Within HSE06 hybrid DFT, intermetallic AgMg3Zn2 (Amm2) is found to have a formation energy from the elements of -0.1 eV atom⁻¹. Within optB88-vdW, intermetallic SrMgLa2 (Fm-3m) is found to have a formation energy from the elements of 0.1 eV atom⁻¹. EuSb2O4I (P4/mmm) was studied in DFT (PBEsol), where its formation energy from the elements equals -1.8 eV atom⁻¹. Within DFT (PBEsol), the aluminum gallium boride Al2GaB6 (R-3m) is found to have a formation energy from the elements of 0.1 eV atom⁻¹. Within DFT (PBEsol), D03 Mn3Ga (Fm-3m) (remark: not the ground state) is found to have a formation energy from the elements of 0.0 eV atom⁻¹. Within BEEF-vdW, Ti3NiCu8 (P-3m1) is found to have a formation energy from the elements of 0.0 eV atom⁻¹. Within r²SCAN+rVV10, the manganese nickel sulfide MnNi3S4 (P-43m) is found to have a formation energy from the elements of -0.6 eV atom⁻¹. Within r²SCAN+SOC, HgCPN (P2_1/m) (remark: doubtful: it includes the strain energy of another functional's geometry) is found to have a formation energy from the elements of 0.3 eV atom⁻¹. Within PET-MAD-S 1.6 (machine-learned potential), intermetallic Zr2TiAg (P4_2/mmc) is found to have a formation energy from the elements of 0.0 eV atom⁻¹. Within DFT-LDA, intermetallic Ca3YLu2Co6 (Cmmm) (remark: doubtful: it includes the strain energy of another functional's geometry) is found to have a formation energy from the elements of 0.1 eV atom⁻¹. Within r2SCAN meta-GGA, the scandium indium nitride Sc2InN (P6_3/mmc) is found to have a formation energy from the elements of -1.4 eV atom⁻¹. Within r2SCAN meta-GGA, the hafnium zirconium tantalum nitride Hf3ZrTa2N6 (C2) is found to have a formation energy from the elements of -1.6 eV atom⁻¹. Within HSE06 hybrid DFT, Mg2Hg2TeSe3 (Cm) is found to have a formation energy from the elements of -0.8 eV atom⁻¹. CaYPt2 (P4/mmm) was studied in PET-MAD-S 1.6 (machine-learned potential), where its formation energy from the elements equals -1.2 eV atom⁻¹. intermetallic RhPtCu4 (P4/mmm) was studied in BEEF-vdW, where its formation energy from the elements equals 0.0 eV atom⁻¹. Within LAK, Al2Si2S5O (Cm) is found to have a formation energy from the elements of -1.2 eV atom⁻¹.